Calculated properties

* atomic Br adsorbed on bare NiSi(010), in the setting Pnma, whose b is the shortest axis, coverage of 0.89 nm⁻²: r²SCAN+rVV10 (remark: the thin slab distorts; the surface is metastable, as it has a lower form) shortest bond from adsorbate Br to surface Si 2.27 Å